When a surface N atom (bonded to 3 Si, and to C of the adsorbate; 1.4 Å below the adsorbate-free surface's top heavy atom) beside intact adsorbed butanal on NH2/NH-terminated a-Si3N4 (4.3 NH2 nm⁻², 4.3 NH nm⁻²) (θ = 0.86 nm⁻²) is calculated with HSE06 ΔSCF on r2SCAN+rVV10 geometries (remark: its lab check passed, but had no case like this; one small patch, and a learned potential made the glass; the surface is metastable, as it has a lower form; at best metastable, as a reacted form is lower), the N 1s binding energy (referenced to the vacuum level of the adsorbate-free surface, calibrated to one measured line) is 402.77 eV and the binding energy offset of the nitrogen 1s photoemission peak from the substrate's own peak is 1.69 eV.
We ran harmonic transition-state theory on optB88-vdW//rev-vdW-DF2 on SiH3CH3(ads) → SiH2CH3(ads) + H(ads) on Si-terminated NbSi2(10-12) (remark: the same calculation in rev-vdW-DF2 missed its lab check on barriers) and found that its log10 of the forward rate constant in s⁻¹ at 200 °C is 12.9, its log10 of the forward rate constant in s⁻¹ at 300 °C is 13.0, its log10 of the forward rate constant in s⁻¹ at 400 °C is 13.0, its 300 °C reverse rate constant per site at unit coverages, log10(k/s⁻¹) is 7.7 and its reactive sticking coefficient at 300 °C (log10) is 0.0.
When the gas-phase reaction Sn(NMe2)3(OiPr) → Sn(NMe2)2(OiPr) + NMe2 is calculated with a collision-limit estimate on PBE0-D3(BJ) (remark: not checked against measurements), the log10 of an upper bound on the high-pressure rate constant in s⁻¹ at 200 °C is -3.6, the log10 of an upper bound on the high-pressure rate constant in s⁻¹ at 300 °C is 0.6 and the log10 of an upper bound on the high-pressure rate constant in s⁻¹ at 400 °C is 3.5.
We ran harmonic transition-state theory on optB88-vdW//rev-vdW-DF2 on the reaction Ti(N(CH3)2)(NH3)(Cp)* → Ti(HN(CH3)2)(NH2)(Cp)* on N/Ti-terminated TiN(100) (remark: the same calculation in rev-vdW-DF2 missed its lab check on barriers; further bonds break past the saddle) and found that its log10 of the forward rate constant in s⁻¹ at 200 °C is 2.2, its log10 of the forward rate constant in s⁻¹ at 300 °C is 3.9, its log10 of the forward rate constant in s⁻¹ at 400 °C is 5.2 and its log10 of the reverse rate coefficient in s⁻¹ at 300 °C is 4.1.
When a free-standing 0.43 nm diameter [110] nanowire of TaAs [I41md] (4 atoms per repeat, as Ta2As2) is calculated with r2SCAN (remark: magnetic here, unlike the bulk, perhaps spuriously), the N(E_F) is 0.315 states/(eV atom).
When the transition state in the aqueous cleavage of the Si-O bond of Si(CH3)3-OH (a cluster model of a low-k organosilicate) by HF2⁻ (3 further explicit waters, etchant at 1 mol/L, direct path with no adduct; at this point: Si-F forms, Si-O breaks and H transfer) is calculated with ωB97M-V/SMD//B3LYP-D4, the WBI of the Si–O bond to the leaving group is 0.54, the intrinsic atomic orbital (IAO) charge on the Si center is 1.55 e, the IAO charge on the leaving O is -0.81 e and the Si-F WBO (bond being formed) is 0.15.
When an In atom (bonded to 5 O; 3.09 Å from the defect) at interstitial H (charge +1; as a hydroxyl; nearest metals Zn at 2.4 Å, In at 2.6 Å, In at 2.9 Å, In at 3.1 Å and Ga at 3.2 Å) in a-InGaZnO4 (low density, 5.24 g/cc) is calculated with r2SCAN (remark: such values missed their lab check, which had only other elements; a learned potential made the glass), the ¹¹⁵In NMR quadrupolar coupling parameter C_Q is 229 MHz and the EFG tensor asymmetry is 0.77.
When the band of the Si-H stretch of SiH bonded to three Si (4 modes per cell) at the reacting site before the step Si-H* + MoO2Cl2 → Si-MoO2Cl* + HCl on hydrogen-terminated silicon (111) with one hydrogen atom on every surface atom (supercell cross-section 1.2 nm²) is calculated with r2SCAN+rVV10, the average length of the bonds undergoing the stretching vibration is 1.495 angstrom and the interatomic force constant along the bond axis, from the Cartesian Hessian is 15.9 eV/Å².
When the gas-phase dissociation GeEtCl → GeCl + C2H5 is calculated with ωB97M-V//ωB97X-D3(BJ) (remark: not checked against measurements), the dissociation energy at 0 K is 2.53 eV.
When CHF3 adsorbed on Ge(100)-(2×1), with one Cl on each dimer atom (coverage 0.78 per nm², intact) is calculated with RPBE-D3//r2SCAN+rVV10 (remark: not checked against measurements), the adsorbate binding energy E_b (more negative = stronger binding) is -0.13 eV.
We ran optB88-vdW//rev-vdW-DF2 on the reaction Ru(C6H6)(chd)* → Ru(cyclo[CCHCHCHCHCH])(chd)* + H* on Ru(0001) precovered with 5.0 O per nm² (1.59 nm² cell, chd: 1,3-cyclohexadiene) (remark: the same calculation in rev-vdW-DF2 missed its lab check on clean surfaces' barriers) and found that its activation energy (E_a) relative to the adsorbed reactant state is 0.58 eV and its ΔE_TS relative to the clean surface (gas-phase reference for both) is -0.04 eV.
When a free-standing Hf0.5Zr0.5O2 slab (parent phase: monoclinic P21/c, orientation: (010), cation layers: 3) (plane-by-plane Hf/Zr ordering, uncovered surfaces) is calculated with r2SCAN+rVV10 (remark: not checked against measurements; it may have no barrier to the lower form; only metastable), the effective coordination number in cation layer 1, counted from the surface with the higher vacuum level is 4.6, the effective coordination number in cation layer 2, counted from the surface with the higher vacuum level is 6.0 and the effective coordination number in cation layer 3, counted from the surface with the higher vacuum level is 5.1.
We ran CCSD(T)//PBE0-D3(BJ) on the gas-phase reaction Si(CF3)(NMe2)3 → Si(NMe2)3 + CF3 and found that its DH_298 (bond dissociation enthalpy) is 392.0 kJ/mol.
We ran PBEsol + Boltzmann transport with a constant relaxation time on rock-salt nickel monohydride (r²SCAN geometry) (remark: the same calculation in r2SCAN missed its lab check on Hall coefficients for a constant mean free path) and found that its ordinary R_H at 295 K (low-field limit, negative if electron-like) is -0.806 ×10⁻¹⁰ m³/C.
When a substitutional La dopant in cubic diamond (carbon) (charge state -1, free-carrier scattering neglected, defect concentration 1 × 10²⁰ cm⁻³) is calculated with r2SCAN + T-matrix and Boltzmann transport (remark: this method missed its lab check on dopants that give free carriers), the κ_L (300 K, defect mass perturbation only) is 512 W/m·K and the lattice thermal conductivity κ_L at room temperature including only the force-constant perturbation of the defect is 529 W/m·K.
We ran RPBE + defect scattering theory on boron displaced off-center from the tantalum lattice site in TaSi2 (tantalum disilicide) [P6_222, no. 180] (remark: not checked against measurements) and found that its average residual resistivity per at.% over crystal directions, dilute limit is 62.5 μΩ cm per at.%.
When an N vacancy near the interface of a SiO2 layer on top of Si3N4 (distance to interface 1 = 3.1 Å, in a-Si3N4, Si coordination number 3) is calculated with HSE06 (remark: one site in one model; the glass itself may hold the carrier; this method missed its lab check), the +3/+1 trap level above the valence band edge of amorphous Si3N4 is 0.39 eV, the CTL (+3/+1) depth below the a-Si3N4 CBM is 4.06 eV, the +3/+1 trap level above the valence band edge of amorphous SiO2 is 2.80 eV and the CTL (+3/+1) depth below the a-SiO2 CBM is 4.67 eV.
We ran r2SCAN+rVV10 on tricarbonyl(trimethylenemethane)ruthenium adsorbed on a full inhibitor layer of butylphosphonic acid (bound by BuPO3H2 → PC4H10O3* + H*; 3.8 per nm²), less one molecule per cell, on bare C54-phase TiSi2(001) (simulation cell cross-section 1.57 nm²) (remark: the slab has a lower form) and found that its nearest-neighbor distance from the molecule's O to inhibitor H is 2.40 angstrom, its precursor Ru height above the top non-hydrogen atom of the undisturbed layer is -1.8 angstrom and its Q_Bader(adsorbate) is -0.01 e.
When wurtzite AlN with Zn on 4.17% of the cation sites and Ta on 2.08% of the cation sites (stress-free, one quasi-random Al45Zn2TaN48 cell, uniform polarization reversal through the layered hexagonal structure) is calculated with r2SCAN+rVV10 (remark: not checked against measurements), the polarisation switching barrier is 212.8 meV per formula unit, the energy difference between the reversed and initial states at fixed dopant positions is 1.6 meV per formula unit and the half the switched polarization along c is 133.4 μC cm⁻².
When GaN (wurtzite), B content 4.17% of cation sites ((0001)-oriented film at -2% biaxial strain, single Ga46B2N48 special quasirandom structure, monodomain) is calculated with r2SCAN (remark: not checked against measurements), the piezoelectric coefficient e33 is 0.44 C/m2, the piezoelectric coefficient e31 is -0.59 C/m2, the piezoelectric coefficient e15 is -0.37 C/m2 and the e31,f is -0.69 C/m2.
When the oxidation of the Ge–Si bond in the SiGe cluster model Ge(SiH3)(OH)2-SiH3 by H2O2 in aqueous solution (no further explicit waters, etchant at 1 mol/L, one-step oxidation) is calculated with ωB97M-V/SMD//B3LYP-D4 (remark: this method missed its lab check), the electronic energy ΔE of the prereaction complex referenced to the free reactants is -29.7 kJ/mol and the product complex (PC) electronic energy relative to infinitely separated reactants is -491.3 kJ/mol.
When the gas-phase dissociative electron attachment e⁻ + GaH(NEtMe) → Ga(NEtMe) + H⁻ is calculated with B2GP-PLYP-D3(BJ)//ωB97X-D3(BJ) (remark: not checked against measurements), the reaction threshold energy from thermochemistry at 0 K is 0.73 eV.
We ran r2SCAN+rVV10 on a C atom (in C2H6Si; bonded to 3 H and Si; one of 2 alike) of reacted SiMe3Cl (split into C2H6Si (on Rh), CH3 (on Rh) and Cl (on Rh)) on clean (111) surface of rhodium (θ = 1.01 nm⁻²) (remark: other products may be lower) and found that its bond length d(C-H) is 1.09 angstrom, its bond length d(C-Si) is 1.88 angstrom and its height above the topmost non-hydrogen atom of the adsorbate-free surface is 3.2 angstrom.
When an isolated pair of neutral B and Al atoms (lowest electronic state found, head-on collision, by centre-of-mass energy) is calculated with scalar-relativistic CCSD(T) (remark: not checked against measurements), the minimum internuclear distance at a collision energy of 1 eV is 1.542 angstrom, the minimum internuclear distance at a collision energy of 3 eV is 1.439 angstrom, the minimum internuclear distance at a collision energy of 10 eV is 1.234 angstrom, the minimum internuclear distance at a collision energy of 30 eV is 0.942 angstrom, the minimum internuclear distance at a collision energy of 100 eV is 0.641 angstrom and the minimum internuclear distance at a collision energy of 300 eV is 0.440 angstrom.